First-principles data

Q: What does PBEsol give for a (100)-oriented PrCu2Si2 surface (I4/mmm) (4.0 Å thick film)?
A: The net spin moment is 0.43 μB per atom.

Q: What does rVV10 give for Pb replacing Sb (site 3 of 3) in Sb$_2$Se (P-3m1) (site fraction 1/24)?
A: The substitutional energy is 0.48 eV.